Simulation summary

Calculations on Ti3MoAl2 (space group P-3m1) with r²SCAN yield a net spin moment of 0.00 μB/atom.